an N dangling bond (backed by two Si) with S in place of the N near the interface of Si3N4 on Si(001) (0.6 Å into the amorphous Si3N4 from interface 2) was studied in r2SCAN (remark: one site in one model; not checked against measurements), where its passivation reaction energy (negative if exothermic) exchanging atoms with orthorhombic S8 and N2 molecules (Fermi level at mid-gap of Si) equals 1.20 eV.

Within HISS, an N dangling bond (backed by two Si) with S in place of the N near the interface of SiO2 on Si3N4 (6.0 Å into the amorphous Si3N4 from interface 2) (remark: one site in one model; not checked against measurements) is found to have a passivation reaction energy (negative if exothermic) exchanging atoms with orthorhombic S8 and N2 molecules (Fermi level at mid-gap of amorphous Si3N4) of -0.15 eV.